{"formula": "CuAu-ordered GaAlN2", "sg": "P-4m2", "case": "under biaxial strain of +1% in the (001) plane", "xc": "GGA-PBEsol", "Debye temperature (elastic) [K]": 721.0}
{"formula": "cubic ReO3", "case": "under biaxial strain of -2.4% in the (001) plane", "xc": "GGA-PBE", "Fermi velocity averaged over the Fermi surface [10⁵ m/s]": 9.133, "strain energy E_s [meV atom⁻¹]": 35.73, "mean biaxial stress (tension positive) [GPa]": -18.70}
{"formula": "TiNbC2", "sg": "P4/mmm", "xc": "GGA-PBEsol", "bulk resistivity × MFP, basal plane [10⁻¹⁶ Ω m²]": 9.618, "c-axis resistivity–mean free path product [10⁻¹⁶ Ω m²]": 9.285}
{"formula": "WMo3", "sg": "P4/mmm", "xc": "GGA-PBEsol", "V/N [Å3/atom]": 15.4}